First-principles data

crystal, space group, system, theory, remark, result
Sr6YMnB6O18, P-1, "Sr–Y exchange defect, charge: 0", r2SCAN+U, -, swap energy ΔE_swap for two nearby atoms 0.80 eV
HfO2, Pca21, Mg on Hf's site next to Si on Hf's site, r²SCAN, the host may rearrange around Mg_Hf–Si_Hf(0), metastable (0/−) thermodynamic transition level above the valence band edge 1.17 eV
ordered CdGe0.5Si0.5As2, I-4, "germanium-on-cadmium antisite (Ge(Cd)), Wyckoff 2a (0, 0, 0), at the chemical potential limit that most favors the defect", r2SCAN+rVV10 with HSE06 band edges, -, energy of formation for net charge +2 with the electron chemical potential at the VBM 0.23 eV; energy of formation for net charge +1 with the electron chemical potential at the VBM 0.71 eV; energy of formation for net charge 0 with the electron chemical potential at the VBM 1.42 eV; energy of formation for net charge -1 with the electron chemical potential at the VBM 3.11 eV
zircon-type ZrSiO4, -, substitutional fluorine impurity at the oxygen site (F(O)), r2SCAN with HSE06 band edges, -, 300 K emission peak width (FWHM) for capture of a VBM hole by the 0 charge state 0.66 eV
CuY2KS4(001) surface, Cmcm, "top layer half a plane of KCuS, then S, from the bulk band edges", r²SCAN, -, electron affinity (EA) 3.4 eV
Zr2Ga, I4/mcm, "(100) surface, ending in Zr over Ga", r²SCAN, -, outward relaxation of surface Zr atoms relative to the slab center -0.27 Å
cuprous aluminum tetrabromide, P-42c, "substitutional beryllium impurity at the aluminum site (Be(Al)), in equilibrium with the host's decomposition products", r2SCAN+rVV10 with HSE06 band edges, further charges may be stable, formation energy for E_F in the middle of the band gap -0.04 eV
Mo0.75W0.25Se2, P6_3/mmc, disordered solid solution, r2SCAN+rVV10, -, average volume per atom 21 Å3/atom
ordered Sc0.5Al0.5N, Pmc2_1, hydrogen in an interstitial position (H(i)), DD-RSH-CAM, -, (+/−) thermodynamic transition level above the valence band edge 2.86 eV; (+/−) thermodynamic transition level below the conduction band edge 1.84 eV
PbTi2O6, C2/m, "O vacancy, site 4i at 0.35 0 0.89, in equilibrium with the phases into which the crystal would decompose", r2SCAN with HSE06 band edges, further charges may be stable, energy of formation for net charge +2 with the electron chemical potential at the VBM -2.68 eV; energy of formation for net charge +1 with the electron chemical potential at the VBM -0.49 eV; energy of formation for net charge 0 with the electron chemical potential at the VBM 1.72 eV
Bi2AgSe3Cl, P2_1/m, "substitutional oxygen impurity at the chlorine site (O(Cl)), growth conditions most conducive to defect formation", r2SCAN+rVV10 with HSE06 band edges, -, energy of formation for net charge 0 with the electron chemical potential at the VBM 1.89 eV; energy of formation for net charge -1 with the electron chemical potential at the VBM 1.90 eV
fluorite-type barium difluoride, -, "migration of the fluorine vacancy, 1+ charge state", CCSD(T) embedded in RPA+, -, energy barrier of the shortest elementary jump (3.10 Å) 0.39 eV